harmonic transition-state theory on r²SCAN+rVV10//rev-vdW-DF2 gives *MoOCl₃ + *Al → *MoOCl₂ + *AlCl on Mo(110) (remark: the same calculation in rev-vdW-DF2 missed its lab check on barriers; the saddle is mainly another motion than the bond's breaking; further bonds break past the saddle) a log₁₀(k_1/s⁻¹), forward step, per site with θ = 1 for each adsorbed reactant, T = 200 °C of 6.2, a log₁₀(k_1/s⁻¹), forward step, per site with θ = 1 for each adsorbed reactant, T = 300 °C of 7.4, a log₁₀(k_1/s⁻¹), forward step, per site with θ = 1 for each adsorbed reactant, T = 400 °C of 8.2 and a 300 °C reverse rate constant per site at unit coverages, log10(k/s⁻¹) of 7.0.

harmonic transition-state theory on rev-vdW-DF2 predicts that the reaction Ru(tmm)* → Ru(CH2C(CH)CH2)* + H* on Ru/Si-terminated CsCl-type RuSi(110) (tmm: trimethylenemethane) (remark: this method missed its lab check on barriers) has a log10 of the forward rate constant in s⁻¹ at 200 °C of 2.8, a log10 of the forward rate constant in s⁻¹ at 300 °C of 4.6, a log10 of the forward rate constant in s⁻¹ at 400 °C of 5.8 and a 300 °C reverse rate constant per site at unit coverages, log10(k/s⁻¹) of 5.7.

harmonic transition-state theory on rev-vdW-DF2 predicts that the decomposition of surface-bound CH₃CH to surface-bound CH₃ and CH on silicon-terminated tetragonal MoSi₂(112) (remark: this method missed its lab check on barriers) has a log10 of the forward rate constant in s⁻¹ at 200 °C of -5.3, a log10 of the forward rate constant in s⁻¹ at 300 °C of -2.0 and a log10 of the forward rate constant in s⁻¹ at 400 °C of 0.3.

harmonic transition-state theory on RPBE//rev-vdW-DF2 gives the reaction Al(CH3CH(CH2)CH3)2I* → Al(CH3CH(CH2)CH3)2* + I* on Al-terminated Al3Ti(110) (remark: no saddle, as the path falls straight to the products; further bonds break past the saddle) a log10 of the forward rate constant in s⁻¹ at 200 °C of 12.8, a log10 of the forward rate constant in s⁻¹ at 300 °C of 12.8, a log10 of the forward rate constant in s⁻¹ at 400 °C of 12.8, a 300 °C reverse rate constant per site at unit coverages, log10(k/s⁻¹) of 8.7 and a common logarithm of the reaction probability per molecule striking the surface from the gas at 300 °C of -6.3.

harmonic transition-state theory on rev-vdW-DF2 predicts that the reaction Rh(acac)3* → Rh(CH3C(O)CHC(CH2)O)(acac)2* + H* on Rh(111) precovered with 3.8 CO per nm² (1.57 nm² cell, acac: acetylacetonate) (remark: this method missed its lab check on clean surfaces' barriers; the barrier may be too high, as the path starts above the reactants' lowest state; may be too fast, as any rise to the separated fragments isn't counted) has a log10 of the forward rate constant in s⁻¹ at 200 °C of 10.5, a log10 of the forward rate constant in s⁻¹ at 300 °C of 11.1 and a log10 of the forward rate constant in s⁻¹ at 400 °C of 11.5.

harmonic transition-state theory on optB88-vdW//rev-vdW-DF2 predicts that the dissociation of adsorbed N₂H₄ into 2 adsorbed NH₂ on Ru(0001) at a Cp precoverage of 1.3 nm⁻² (surface cell area 1.59 nm²) (remark: the same calculation in rev-vdW-DF2 missed its lab check on clean surfaces' barriers) has a log10 of the forward rate constant in s⁻¹ at 200 °C of 10.7, a log10 of the forward rate constant in s⁻¹ at 300 °C of 11.1, a log10 of the forward rate constant in s⁻¹ at 400 °C of 11.4 and a 300 °C reverse rate constant per site at unit coverages, log10(k/s⁻¹) of -5.9.

harmonic transition-state theory on r²SCAN+rVV10//rev-vdW-DF2 predicts that the dissociation step *SiH₃N(CH₃)₂ → *N(CH₃)₂ + *SiH₃ on the (110) facet of W (remark: the same calculation in rev-vdW-DF2 missed its lab check on barriers; it probably has a faster way to split) has a log10 of the forward rate constant in s⁻¹ at 200 °C of 8.6, a log10 of the forward rate constant in s⁻¹ at 300 °C of 9.5, a log10 of the forward rate constant in s⁻¹ at 400 °C of 10.1, a 300 °C reverse rate constant per site at unit coverages, log10(k/s⁻¹) of 6.4 and a common logarithm of the reaction probability per molecule striking the surface from the gas at 300 °C of 0.0.

harmonic transition-state theory on r²SCAN+rVV10//rev-vdW-DF2 gives F atom transfer from adsorbed SiF₂ to the Si-terminated Mo₅Si₃(110) surface, leaving SiF* (remark: the same calculation in rev-vdW-DF2 missed its lab check on barriers) a log10 of the forward rate constant in s⁻¹ at 200 °C of 1.4, a log10 of the forward rate constant in s⁻¹ at 300 °C of 3.2, a log10 of the forward rate constant in s⁻¹ at 400 °C of 4.6, a 300 °C reverse rate constant per site at unit coverages, log10(k/s⁻¹) of 7.7 and a common logarithm of the reaction probability per molecule striking the surface from the gas at 300 °C of 0.0.

harmonic transition-state theory on r²SCAN+rVV10//rev-vdW-DF2 gives the reaction Ti(CH3CH(CH3)O)(CH3C(CH3)O)* → Ti(CH3CH(CH3)O)* + CH3C(CH3)O* on Si/Ti-terminated C54-TiSi2(131) (axes a < b < c) (remark: the same calculation in rev-vdW-DF2 missed its lab check on barriers; the saddle has no imaginary mode on a rigid slab; the barrier may be too low, as DFT didn't follow the whole path) a log10 of the forward rate constant in s⁻¹ at 200 °C of -7.6, a log10 of the forward rate constant in s⁻¹ at 300 °C of -3.8, a log10 of the forward rate constant in s⁻¹ at 400 °C of -1.1 and a 300 °C reverse rate constant per site at unit coverages, log10(k/s⁻¹) of 6.6.

harmonic transition-state theory on RPBE//rev-vdW-DF2 predicts that the dissociation of adsorbed CH₃CHCH into adsorbed CH₃CCH and H on Ir(111) has a log10 of the forward rate constant in s⁻¹ at 200 °C of 10.4, a log10 of the forward rate constant in s⁻¹ at 300 °C of 10.8, a log10 of the forward rate constant in s⁻¹ at 400 °C of 11.2 and a 300 °C reverse rate constant per site at unit coverages, log10(k/s⁻¹) of 5.8.

harmonic transition-state theory on r²SCAN+rVV10//rev-vdW-DF2 gives the reaction Ti(CH3CH(CH3)O)4* → Ti(CH3CH(CH3)O)3(CH3C(CH3)O)* + H* on N/Ti-terminated TiN(100) (remark: the same calculation in rev-vdW-DF2 missed its lab check on barriers; the barrier may be too low, as DFT didn't follow the whole path) a log10 of the forward rate constant in s⁻¹ at 200 °C of -5.8, a log10 of the forward rate constant in s⁻¹ at 300 °C of -2.5, a log10 of the forward rate constant in s⁻¹ at 400 °C of -0.2, a 300 °C reverse rate constant per site at unit coverages, log10(k/s⁻¹) of 7.2 and a common logarithm of the reaction probability per molecule striking the surface from the gas at 300 °C of 0.0.

harmonic transition-state theory on RPBE//rev-vdW-DF2 gives the reaction Co(tmeda)Cl* → CoCl* + tmeda* on Co/Si-terminated CoSi(100) (tmeda: tetramethylethylenediamine) (remark: the barrier may be far too high, as the path may not begin at the reactant's lowest pose; DFT didn't follow the whole path) a log10 of the forward rate constant in s⁻¹ at 200 °C of 6.2, a log10 of the forward rate constant in s⁻¹ at 300 °C of 7.6, a log10 of the forward rate constant in s⁻¹ at 400 °C of 8.5 and a 300 °C reverse rate constant per site at unit coverages, log10(k/s⁻¹) of 7.4.

harmonic transition-state theory on rev-vdW-DF2 gives the reaction AlHI* → AlI* + H* on Al/Sc-terminated Al3Sc(111) (remark: this method missed its lab check on barriers; no saddle, as the path falls straight to the products) a log10 of the forward rate constant in s⁻¹ at 200 °C of 9.1, a log10 of the forward rate constant in s⁻¹ at 300 °C of 9.8, a log10 of the forward rate constant in s⁻¹ at 400 °C of 10.3 and a 300 °C reverse rate constant per site at unit coverages, log10(k/s⁻¹) of 8.5.

harmonic transition-state theory on r²SCAN+rVV10//rev-vdW-DF2 gives the reaction Al(CH3)2(Cp)* → Al(CH3)2* + (Cp)* on Al-terminated Al3Ta(110) (remark: the same calculation in rev-vdW-DF2 missed its lab check on barriers; the barrier may be far too high, as the path may not begin at the reactant's lowest pose) a log10 of the forward rate constant in s⁻¹ at 200 °C of 8.8, a log10 of the forward rate constant in s⁻¹ at 300 °C of 9.7, a log10 of the forward rate constant in s⁻¹ at 400 °C of 10.3, a 300 °C reverse rate constant per site at unit coverages, log10(k/s⁻¹) of 9.7 and a common logarithm of the reaction probability per molecule striking the surface from the gas at 300 °C of 0.0.

harmonic transition-state theory on optB88-vdW//rev-vdW-DF2 predicts that the decomposition of adsorbed SiI₃OC(CH₃)(CHC(CH₃)(O)) to adsorbed acetylacetonate and adsorbed SiI₃ on the silicon-terminated (011) face of RhSi in the MnP structure (indexed with b < a < c) (acac: acetylacetonate) (remark: the same calculation in rev-vdW-DF2 missed its lab check on barriers; a lower, chelated state may have been missed; only an estimate, as no saddle converged; a reactant or product has no intact minimum; further bonds break past the saddle) has a log10 of the forward rate constant in s⁻¹ at 200 °C of 6.6, a log10 of the forward rate constant in s⁻¹ at 300 °C of 7.6 and a log10 of the forward rate constant in s⁻¹ at 400 °C of 8.3.

harmonic transition-state theory on r²SCAN+rVV10//rev-vdW-DF2 gives the reaction HCO* → CH* + O* on Ni/Si-terminated NiSi(111) (remark: the same calculation in rev-vdW-DF2 missed its lab check on barriers) a log10 of the forward rate constant in s⁻¹ at 200 °C of 7.3, a log10 of the forward rate constant in s⁻¹ at 300 °C of 8.4, a log10 of the forward rate constant in s⁻¹ at 400 °C of 9.1 and a 300 °C reverse rate constant per site at unit coverages, log10(k/s⁻¹) of -1.7.

harmonic transition-state theory on r²SCAN+rVV10//rev-vdW-DF2 predicts that the reaction Al(EtCp)I* → Al(EtCp)* + I* on Al/Ir-terminated IrAl(110) (remark: the same calculation in rev-vdW-DF2 missed its lab check on barriers; the barrier may be far too high, as the path may not begin at the reactant's lowest pose; no saddle, as the path falls straight to the products) has a log10 of the forward rate constant in s⁻¹ at 200 °C of 6.7, a log10 of the forward rate constant in s⁻¹ at 300 °C of 8.0, a log10 of the forward rate constant in s⁻¹ at 400 °C of 9.0 and a 300 °C reverse rate constant per site at unit coverages, log10(k/s⁻¹) of 5.8.

harmonic transition-state theory on optB88-vdW//rev-vdW-DF2 predicts that the elementary step CCCCC* → CCCC* + C* on NbSi₂(10-12) with Si termination (remark: the same calculation in rev-vdW-DF2 missed its lab check on barriers; the surface itself rearranges) has a log10 of the forward rate constant in s⁻¹ at 200 °C of -1.1, a log10 of the forward rate constant in s⁻¹ at 300 °C of 1.3, a log10 of the forward rate constant in s⁻¹ at 400 °C of 3.0 and a 300 °C reverse rate constant per site at unit coverages, log10(k/s⁻¹) of -2.8.

harmonic transition-state theory on r²SCAN+rVV10//rev-vdW-DF2 predicts that the reaction Sc(MeCp)2* → Sc(cyclo[C(CH2)CHCHCHCH])(MeCp)* + H* on Sc/Si-terminated ScSi(010) (axes c < a < b) (remark: the same calculation in rev-vdW-DF2 missed its lab check on barriers; the barrier may be too low, as DFT didn't follow the whole path) has a log10 of the forward rate constant in s⁻¹ at 200 °C of 1.0, a log10 of the forward rate constant in s⁻¹ at 300 °C of 3.1, a log10 of the forward rate constant in s⁻¹ at 400 °C of 4.6 and a 300 °C reverse rate constant per site at unit coverages, log10(k/s⁻¹) of 2.7.

harmonic transition-state theory on rev-vdW-DF2 predicts that AlFI₂* → AlI₂* + F* on Al/Co-terminated CoAl(110) (remark: this method missed its lab check on barriers; an adsorbate has partly split; the barrier may be too low, as DFT didn't follow the whole path) has a log10 of the forward rate constant in s⁻¹ at 200 °C of -5.9, a log10 of the forward rate constant in s⁻¹ at 300 °C of -2.5 and a log10 of the forward rate constant in s⁻¹ at 400 °C of -0.2.

harmonic transition-state theory on optB88-vdW//rev-vdW-DF2 gives the decomposition of adsorbed Ta(NH₃)Cl₃ to adsorbed Ta(NH₃)Cl₂ and adsorbed Cl on the nitrogen-terminated (10-11) face of ε-TaN (remark: the same calculation in rev-vdW-DF2 missed its lab check on barriers) a log10 of the forward rate constant in s⁻¹ at 200 °C of 9.9, a log10 of the forward rate constant in s⁻¹ at 300 °C of 10.3, a log10 of the forward rate constant in s⁻¹ at 400 °C of 10.6 and a 300 °C reverse rate constant per site at unit coverages, log10(k/s⁻¹) of 5.9.

harmonic transition-state theory on rev-vdW-DF2 gives the dissociation step *CHCHC → *CHC + *CH on the (111) facet of Ni (remark: this method missed its lab check on barriers) a log10 of the forward rate constant in s⁻¹ at 200 °C of 3.9, a log10 of the forward rate constant in s⁻¹ at 300 °C of 5.5, a log10 of the forward rate constant in s⁻¹ at 400 °C of 6.7 and a 300 °C reverse rate constant per site at unit coverages, log10(k/s⁻¹) of 4.2.

harmonic transition-state theory on rev-vdW-DF2 gives the reaction CHC* → C2* + H* on Si-terminated NiSi2(111) (remark: this method missed its lab check on barriers) a log10 of the forward rate constant in s⁻¹ at 200 °C of 0.7, a log10 of the forward rate constant in s⁻¹ at 300 °C of 2.9, a log10 of the forward rate constant in s⁻¹ at 400 °C of 4.4 and a 300 °C reverse rate constant per site at unit coverages, log10(k/s⁻¹) of 6.4.

harmonic transition-state theory on RPBE//rev-vdW-DF2 gives CH₃CH(CH₃)NCCH₃* → CH₃CH(CH₃)NCCH₂* + H* on Al/Ni-terminated NiAl(110) a log10 of the forward rate constant in s⁻¹ at 200 °C of -2.5, a log10 of the forward rate constant in s⁻¹ at 300 °C of 0.0, a log10 of the forward rate constant in s⁻¹ at 400 °C of 1.8 and a 300 °C reverse rate constant per site at unit coverages, log10(k/s⁻¹) of 5.3.